Simulation summary

Formula & Case & Functional & Remark & C_Q(¹⁷O) [MHz] & EFG tensor asymmetry \\
\hline
InGaZnO$_{4}$ (amorphous) & O atom (bonded to 1 In, 1 Ga and 1 Zn at 1.87 to 2.10 Å), defect-free, quenched sample 2 & DFT-r2SCAN & such values missed their lab check; a learned potential made the glass & 3.46 & 0.22 \\